A Zn atom (bonded to 4 O; 3.99 Å from the defect) at an O vacancy holding two H (charge 0; as two H on metals; the missing O was bonded to 1 In, 1 Ga and 2 Zn; nearest metals Ga at 1.9 Å, Zn at 2.1 Å, Zn at 3.1 Å, In at 3.3 Å and In at 3.4 Å) in amorphous phase of InGaZnO$_{4}$ (270 K/ps quench) was studied in r²SCAN (remark: such values missed their lab check; a learned potential made the glass; includes a lasting rearrangement of the glass), where its ⁶⁷Zn quadrupolar coupling constant C_Q equals -15.2 MHz and its electric field gradient asymmetry parameter equals 0.87.